DFT results

Heusler ScCu2In in Fm-3m, (111) top surface, current in that plane and perpendicular to [10-1], single crystal with fully diffuse surfaces / r2SCAN + a Boltzmann size-effect model (remark: not checked against measurements; its bulk resistivity comes from a calculation that missed its lab check) / 295 K resistivity of a square nanowire, 5 nm × 5 nm cross-section 41.3 micro-ohm cm / 295 K resistivity of a square nanowire, 10 nm × 10 nm cross-section 27.5 micro-ohm cm / 295 K resistivity of a square nanowire, 20 nm × 20 nm cross-section 20.5 micro-ohm cm